Simulation summary

triclinic Mn2CrO6 (P-1) (element: Li) was studied in r²SCAN+U, where its V_avg for Li intercalation equals 3.65 V and its interstitial lithium storage capacity equals 101 mAh/g.
cubic Rb2MgSi4 (F-43m) was studied in r2SCAN meta-GGA, where its magnetic moment equals 0.00 μB per atom.
rhombohedral Ca2Be(N3)N2 (R-3m) was studied in DFT (PBE), where its magnetic moment equals 0.12 μB per atom.
Within r2SCAN meta-GGA, cubic MnAuIn (F-43m) is found to have a volume per atom of 21.3 A^3/atom.
Within HSE06 under pressure (with r²SCAN's cells and pressures), monoclinic NaClO2 (C2/c) is found to have a derivative of the minimum direct HSE06 bandgap with respect to ln V of 1.27 eV.
Within r2SCAN meta-GGA, hexagonal Nb3Co3Be2P (P-6) is found to have a formation energy from the elements of -0.48 eV atom⁻¹.
KTlMnCl6 (I-4) was studied in r²SCAN+U, where its calculated bandgap equals 0.91 eV.
tetragonal Li2ZrSiO5 (P4/nmm) was studied in r2SCAN meta-GGA, where its magnetic moment equals 0.00 μB per atom.
rhombohedral Cr2SbAsO6 (R3) (transition: Curie) was studied in r²SCAN+rVV10 fit to orders, Monte Carlo, where its Curie temperature from energy mapping equals 158 K.
hexagonal antiperovskite Ba3BiN was studied in r2SCAN meta-GGA, where its ρ_calc equals 6.13 g/cm3, its signed distance to the hull of all other phases (positive above) equals -148 meV per atom and its cohesive energy of the solid equals 3.68 eV atom⁻¹.
tetragonal K4NiO4 (I-4) was studied in HSE06 hybrid DFT, where its calculated bandgap equals 2.81 eV.
Within r2SCAN meta-GGA, Cu2ZnTiS4 (P222) is found to have a ρ_calc of 3.78 g/cm3 and a cohesive energy of the solid of 4.02 eV atom⁻¹.
trigonal Mn2Co2RhSb (P-3m1) (double counting: fixed, kelvin: 600) was studied in PBEsol+DMFT at 600 K with a fixed double counting, where its percentage of magnetic-ion-derived states at the poorer edge of the DMFT gap E_g, reported as 0 if E_g is zero or set by a wide band equals 0.0 %.
monoclinic NaSrCrF6 (P2_1/c) was studied in r²SCAN+U, where its formation energy from the elements equals -3.48 eV atom⁻¹.
monoclinic AgTe2I (P2_1/c) was studied in r²SCAN+rVV10, where its magnetic moment equals 0.00 μB per atom.
Within PET-OMat, harmonic (on a structure that the potential relaxed and DFT didn't), rhombohedral Ag2ReCl6 (R-3) (element: Ag) is found to have a MLIP-predicted lowest ω_opt(Γ) (< 0 if imaginary) of 11 cm^-1, an ω_max(Γ) (MLIP, no LO-TO splitting) of 317 cm^-1, a phonon ω_min over cell-doubling q (ML potential, < 0 if imaginary) of 6 cm^-1, a largest imaginary phonon frequency from a machine-learning potential (given as negative, 0 if none) of 0 cm^-1, an upper limit of the phonon spectrum predicted by an ML potential of 318 cm^-1 and a MLIP-predicted mean phonon wavenumber of 138 cm^-1.